{"compound": "OH* → H* + O* on Mo(111)", "method": "rev-vdW-DF2", "remark": "not checked against measurements", "reaction energy with each species adsorbed separately [eV]": -0.62}
{"compound": "reaction Ti(CH3CH(CH3)O)3* → Ti(CH3CH(CH3)O)2* + CH3CH(CH3)O* on N/Ti-terminated TiN(100)", "method": "r²SCAN+rVV10//rev-vdW-DF2", "remark": "this method puts whole depositions too far uphill", "reaction energy with each species adsorbed separately [eV]": 0.70}
{"compound": "hydroxylated α-cristobalite SiO2(101) with 4.9 single silanols per nm²", "system": "reaction O-H* + Zr(NEtMe)4 → O-Zr(NEtMe)3* + HNEtMe (first ligand exchange), surface cell area 1.63 nm²", "method": "ωB97M-V//r²SCAN+rVV10", "remark": "not checked against measurements", "energy of the separated products relative to the separated reactants, at the best site found [eV]": -2.12}
{"compound": "bare α-Al2O3(0001)", "system": "reaction CCTBA → CO* + C11H10Co2O5* (dissociative adsorption), 1.37 nm² cell", "method": "r²SCAN+rVV10", "remark": "not checked against measurements", "overall reaction energy, from the separated reactants to the product [eV]": -0.22, "E(product, best site found) − E(separated reactants) [eV]": -0.76}
{"compound": "clean Ru(0001) surface", "system": "reaction [C2H3O2]* + Hf(NMe2)4 → NMe2* + [C2H3O2]Hf(NMe2)3* (Hf(NMe2)4 = tetrakis(dimethylamido)hafnium) at a full inhibitor layer of acetic acid (bound by AcOH → C2H3O2* + ½ H2; 7.6 per nm²), less one molecule per cell,, 1.57 nm² surface unit cell", "method": "rev-vdW-DF2//r²SCAN+rVV10", "remark": "not checked against measurements; a product has no bond to the surface, and might desorb", "reaction energy with the products still adsorbed, referenced to the separated reactants [eV]": -0.52}
{"compound": "surface reaction SiH3SiH2SiH2(ad) → SiH3SiH2(ad) + SiH2(ad) on Si-terminated MoSi2(10-11) (hexagonal phase)", "method": "optB88-vdW//rev-vdW-DF2", "remark": "not checked against measurements; a bond is so stretched that an adsorbate may be little more than its pieces", "reaction energy with each species adsorbed separately [eV]": -0.44}
{"compound": "the reaction CH3CH2C(O)CHCCC* + O* → CH3CHC(O)CHCCC* + OH* on Ir(211)", "method": "rev-vdW-DF2", "remark": "not checked against measurements", "reaction energy with each species adsorbed separately [eV]": -0.17}
{"compound": "the reaction Rh(C2H4)(acac)* → Rh(C2H4)* + acac* on Rh(111)", "system": "acac: acetylacetonate", "method": "RPBE//rev-vdW-DF2", "remark": "this method puts whole depositions too far uphill", "reaction energy with each species adsorbed separately [eV]": -0.20}
{"compound": "a-SiBCN (8 at.% H, Si28B24N54C8H10 supercell)", "system": "reaction Si-C + HF → Si-F + H-C of one molecule with one Si-C bond, for one 1.9 Å Si–C bond selected for low transition-state energy, attacked Si coordinated by 3 N and 1 C, leaving C by 2 B and 2 Si, at 91°, 109° and 118° to the breaking bond", "method": "r²SCAN+rVV10", "remark": "this method missed its lab check on reaction energies; the glass is a bond-switching model; this glass's gap and easiest reactions may be those of defects; the molecule splits at another bond first; the attacked bond doesn't fully break", "energy of the product minus that of the free molecule plus the empty glass [eV]": -0.07}
{"compound": "clean W(110) surface", "system": "reaction Ru(tmm)(CO)3 → Ru(tmm)(CO)2* + CO* (Ru(tmm)(CO)3 = tricarbonyl(trimethylenemethane)ruthenium), 1.13 nm² surface unit cell", "method": "rev-vdW-DF2//r²SCAN+rVV10", "remark": "not checked against measurements", "reaction energy from the separated reactants to the adsorbed products, with the surface annealed [eV]": -5.49}
{"compound": "elementary step CHC(ads) → CH(ads) + C(ads) on tetragonal WSi2(112) with Si termination", "method": "optB88-vdW//rev-vdW-DF2", "remark": "not checked against measurements; the surface itself rearranges", "reaction energy with each species adsorbed separately [eV]": 0.42}
{"compound": "bare Cu(111)", "system": "reaction HfCp(NMe2)3 → C11H22HfN3* + H* (by C-H scission; HfCp(NMe2)3 = (cyclopentadienyl)tris(dimethylamido)hafnium) at a full inhibitor layer of pivalic acid (bound by tBuCOOH → C5H9O2* + ½ H2; 3.4 per nm²), less one molecule per cell,, 1.48 nm² cell", "method": "optB88-vdW//r²SCAN+rVV10", "remark": "not checked against measurements; the inhibitors move aside, over an unknown barrier", "reaction energy with the products still adsorbed, referenced to the separated reactants [eV]": -0.33}
{"compound": "GaN(0001), with three F for every four top Ga atoms", "system": "etch step *GaF2 + *N + HF(g) + HF(g) → *GaF2-F + *N-H + HF(g) (HF splitting its H-F bond over GaF2 and N, with a second HF as the proton's relay), surface unit cell of 1.05 nm²", "method": "HSE06-D3(BJ)//r²SCAN+rVV10", "remark": "not checked against measurements; other bonds change too; the polar slab has an unscreened field; the product isn't quite the equation's", "ΔE_rxn (separated reactants → separated products) [eV]": -0.26, "ΔE from separated reactants to adsorbed products, prior to desorption [eV]": -0.56, "desorption energy of the product molecule [eV]": 0.31}
{"compound": "the reaction TiF3* → TiF2* + F* on Si-terminated C54-TiSi2(111)", "method": "optB88-vdW//rev-vdW-DF2", "remark": "this method puts whole depositions too far uphill", "reaction energy with each species adsorbed separately [eV]": 0.34}
{"compound": "reaction Ti(N(CH3)2)* → Ti(CH3NCH2)* + H* on Al-terminated γ-TiAl(110)", "method": "rev-vdW-DF2", "remark": "this method puts whole depositions too far uphill", "reaction energy with each species adsorbed separately [eV]": -0.36}
{"compound": "fluorinated monoclinic HfO2(-111), with 18.3 F per nm²", "system": "ligand transfer F* + SOCl2 → Cl* + SOFCl, which hands Cl to a top Hf atom (originally bonded to 5 F and 3 O), 1.31 nm² cell", "method": "RPBE//r²SCAN+rVV10", "remark": "not checked against measurements; other bonds change too; the starting site has a lower form; the surface is metastable, as it has a lower form", "ΔE_rxn (separated reactants → separated products) [eV]": 0.54, "ΔE from separated reactants to adsorbed products, prior to desorption [eV]": 0.86, "desorption energy of the product molecule [eV]": -0.32}
{"compound": "OH-covered wurtzite CoO(0001) (5.7 bridging OH/nm²) as a model for the native oxide on Co", "system": "reaction Mo(NMe2)4 → Mo(NMe2)3* + NMe2* (with further changes of bonds; Mo(NMe2)4 = tetrakis(dimethylamido)molybdenum), 1.40 nm² surface unit cell", "method": "rev-vdW-DF2//r²SCAN+rVV10", "remark": "not checked against measurements; other bonds change too; this method nearly closes the oxide's gap", "reaction energy with the products still adsorbed, referenced to the separated reactants [eV]": -2.55}
{"compound": "elementary step C2H2* → CHC* + H* at the Al/Ni-terminated (110) surface of NiAl", "method": "RPBE//rev-vdW-DF2", "remark": "not checked against measurements", "reaction energy with each species adsorbed separately [eV]": 0.63}
{"compound": "the reaction CH3CCH3* → CH3CCH2* + H* on Al-terminated Al3Ti(110)", "method": "rev-vdW-DF2", "remark": "not checked against measurements", "reaction energy with each species adsorbed separately [eV]": 0.34}